Calculated properties

[r2SCAN+rVV10] bare m-HfO2(-111) surface, etch step HF(g) → F (on 1 Hf) + H (on 1 O) (HF splitting its H-F bond, starting over Hf and O), 1.31 nm² cell (remark: not checked against measurements): adsorption energy before reaction (negative if bound) = -0.40 eV, reaction energy (from the separated reactants to the product) = -2.23 eV
[binary-encounter-Bethe (BEB) theory on Hartree-Fock orbitals with an ωB97M-V threshold] gaseous Rh(CO)4, name: tetracarbonylrhodium (remark: not checked against measurements; Hartree-Fock's electronic state may differ from DFT's): peak total electron-impact ionization cross section = 14.8 Å², electron energy at the peak of the ionization cross section = 95 eV
[ωB97M-V//ωB97X-D3(BJ)] gas-phase dissociation SiMe2(NH2)⁻ → SiMe2 + NH2⁻ (remark: not checked against measurements): dissociation energy at 0 K = 3.49 eV
[optB88-vdW//rev-vdW-DF2] atomic I adsorbed on Co(0001) (remark: the same calculation in rev-vdW-DF2 missed its lab check on binding energies): harmonic free energy of adsorption at 10 Pa (200 °C) = -2.21 eV, harmonic free energy of adsorption at 10 Pa (300 °C) = -2.00 eV, harmonic free energy of adsorption at 10 Pa (400 °C) = -1.80 eV
[hybrid DFT (HSE06)] Ge-doped t-ZrO2 (P42/nmc) at 6.25% of cation sites, with dopants filling successive neighbouring cation planes perpendicular to the polar-phase c axis, stress-free, Zr30Ge2O64 cell (remark: not checked against measurements): mean optical permittivity = 4.68
[r2SCAN + one-dimensional multiphonon theory with HSE06 coupling] 4H-CSi (P63mc), Si-site Ag, on the hexagonal site of Si, net spin 3 μB at charge 0 and 2 μB at charge -1 (remark: the spin is unsure; from an extrapolated curve; other routes probably dominate; such values missed their lab check badly, and real capture can be far faster): direct multiphonon capture cross-section at 300 K (electron capture at charge 0) = 5.2e-22 cm²
[DFT-PBEsol] Ga/F co-doped CaTiO3 perovskite (1 Ga replacing Ti and 1 F replacing O per 8 f.u.), lowest arrangement found, stress-free, space group P1, pseudocubic axes a ≤ b ≤ c (remark: the same calculation in r2SCAN+rVV10 missed its lab check; functionals disagree on how polar it is; the cell is polar, so this may be a frozen ferroelectric's response): soft-mode frequency along a = 90 cm-1, soft-mode frequency along b = 85 cm-1, soft-mode frequency along c = 101 cm-1, soft-mode share of the ionic permittivity along a = 0.21, soft-mode share of the ionic permittivity along b = 0.22, soft-mode share of the ionic permittivity along c = 0.40
[PBE0-D3(BJ)//ωB97X-D3(BJ)] polar dissociation of an isolated AsO(OH)2 molecule to As(OH)2⁺ and O⁻ by electron impact (remark: not checked against measurements): thermochemical threshold energy at 0 K = 9.76 eV
[LC-ωPBE] •N≡Al2Ga center near the Si3N4 interface with polar Al0.25Ga0.75N surfaces, 0.8 Å into the Al0.25Ga0.75N from interface 2, the N face, (000-1), of Al0.25Ga0.75N against Si3N4, total charge 0, reaction: N• + H2 → N-H + H (remark: one path at one site in one model; the released atom ends up bonded, not free; the start is hardly a minimum; not checked against measurements): energy of the initial state relative to the neutral dangling bond alone and H2 in the gas = 0.40 eV
[optB88-vdW//r2SCAN+rVV10] bare amorphous Al2O3, methoxo(methyl)bis(methylcyclopentadienyl)hafnium adsorbed, 1.11 nm² cell (remark: not checked against measurements; one patch of a glass that a learned potential made; the adsorbed molecule has a nearly broken bond): molecular adsorption energy (negative if bound) = -2.86 eV
[ωB97M-V/C-PCM//B3LYP-D4] OH⁻ attack on cluster-modeled low-k organosilicate (Si(OH)2F-CH3) in water with Si-C bond rupture, 3 further explicit waters, etchant at 1 mol/L, associative path (remark: this method missed its lab check; the change with temperature is unreliable): log10 of the Eyring rate per bond in s⁻¹ (80 °C, 1 mol/L of etchant) = -6.9
[DFT (r2SCAN)] melt-quenched amorphous InGaZnO4 (quench rate 270 K/ps), O atom (bonded to 2 Ga and 2 Zn; 2.70 Å from the defect) at an O vacancy (charge 0; the missing O was bonded to 1 In and 3 Zn; nearest metals In at 1.4 Å, Zn at 1.7 Å, Zn at 2.1 Å, Zn at 2.4 Å and Ga at 3.7 Å) (remark: such values missed their lab check; a learned potential made the glass): quadrupole coupling C_Q of ¹⁷O = -2.53 MHz, field-gradient asymmetry η = 0.77
[ωB97M-V//ωB97X-D3(BJ)] gaseous MoCpCl(CO)2: energy of the triplet relative to the singlet = 5.5 kJ/mol
[CCSD(T)//ωB97X-D3(BJ)] gas-phase dissociative ionization e⁻ + SiCl3(NMe2) → SiCl3 + NMe2⁺ + 2 e⁻ (remark: not checked against measurements; a ground state's spin is unsure; the ion is taken intact, though it has a lower isomer): thermochemical threshold energy at 0 K = 13.20 eV
[PBEsol ΔSCF on r2SCAN+rVV10 geometries] bare Mo(110), N atom (bonded to 2 C and Zr) of intact adsorbed Zr(NMe2)4, coverage 0.89 per nm² (remark: its lab check passed, but had no case like this; the hole is probably overscreened in this small cell; a charge-transfer final state, so the main line may lie higher): core-level N 1s binding energy (from the Fermi level, calibrated to one measured line) = 398.33 eV
[PBEsol on HSE06 geometries] beta-Ga2O3 (C2/m), Ga-site W, charge +2, spin 1/2, on the Ga site with 6 O at a mean 2.00 Å, about Cs symmetry, nucleus: W with 6 O at 1.91 to 2.07 Å, part of the defect and with the most spin: net spin on the atom (in its Voronoi cell) = 0.697 electrons